We ran r2SCAN meta-GGA on Pd<sub>4</sub>Os<sub>3</sub> [C2/m, No. 12] and found that its mean separation ⟨d⟩ between osmium and its 12 closest neighbors is 2.715 Å.